GeBiS [C2/m] by DFT-r2SCAN (remark: doubtful: it includes the strain energy of another functional's geometry) -> formation energy -0.1 eV per atom
WNb2Co [R-3m] by DFT-PBEsol -> formation energy 0.3 eV per atom
RuCo5Cu2 [P-6m2] by DFT-PBEsol -> formation energy 0.1 eV per atom
Ba3ZnP2O [P4/mmm] by SevenNet-l3i5 (machine-learned potential) -> formation energy -1.3 eV per atom
Hf2SC MAX phase [P6_3/mmc] by DFT-PBEsol -> formation energy -1.5 eV per atom
Fe3Co4Pd3 [P3m1] by DFT-r2SCAN -> formation energy 0.1 eV per atom
KSbSe2 [P4/mbm] by DFT-PBEsol -> formation energy -0.5 eV per atom
Np2S5 [P4_2/nmc] by DFT-r2SCAN (remark: doubtful: it includes the strain energy of another functional's geometry) -> formation energy -1.5 eV per atom